{"compound": "bare Ru(0001)", "system": "reaction C4H7O2* → C4H7O* + O* at a full inhibitor layer of butanoic acid (bound by nPrCOOH → C4H7O2* + ½ H2; 6.3 per nm²), 1.57 nm² cell", "method": "transition-state theory on rev-vdW-DF2//r²SCAN+rVV10", "remark": "r2SCAN+rVV10 missed its lab check on layers' densities and losses; faster ways of decomposing weren't searched; the product can fall back, so it assumes a further step that takes 1 s; the products may lie far above their lowest places; with estimated vibrations", "base-10 logarithm of the per-site net rate in s⁻¹ at 150 °C, assuming no competing reactions": -10.6, "base-10 logarithm of the per-site net rate in s⁻¹ at 250 °C, assuming no competing reactions": -8.6, "base-10 logarithm of the per-site net rate in s⁻¹ at 350 °C, assuming no competing reactions": -7.3, "base-10 logarithm of the per-site net rate in s⁻¹ at 450 °C, assuming no competing reactions": -6.3}
{"compound": "OH-terminated α-cristobalite SiO2(101) (single silanols, 4.9 OH/nm²)", "system": "reaction Ru(tmm)(CO)3 → Ru(tmm)(CO)2* + CO (Ru(tmm)(CO)3 = tricarbonyl(trimethylenemethane)ruthenium), surface cell area 1.63 nm², p = 10 Pa", "method": "transition-state theory on r²SCAN+rVV10", "remark": "this method missed its lab check on sticking probabilities; a lower path may exist", "base-10 logarithm of the per-site net rate in s⁻¹ at 150 °C, assuming no competing reactions": -13.9, "base-10 logarithm of the per-site net rate in s⁻¹ at 250 °C, assuming no competing reactions": -11.3, "base-10 logarithm of the per-site net rate in s⁻¹ at 350 °C, assuming no competing reactions": -9.4, "base-10 logarithm of the per-site net rate in s⁻¹ at 450 °C, assuming no competing reactions": -8.1}